First-principles data

At the RPBE ΔSCF on r2SCAN+rVV10 geometries level, a surface W atom (bonded to H and 10 W, and to S of the adsorbate; 0.1 Å above the adsorbate-free surface's top heavy atom) beside the adsorbed product of the step EtSH → SEt* + H* (EtSH dissociates at a bond to H) on adsorbate-free W (110) facet (coverage 0.88 per nm²) (remark: its lab check passed, but had no case like this; the product may have lower forms) shows an E<sub>B</sub>(W 4f7/2) (E<sub>F</sub> = 0, calibrated to one experimental line) of 31.30 eV and a binding energy offset of the tungsten 4f7/2 photoemission peak from the substrate's own peak of -0.09 eV.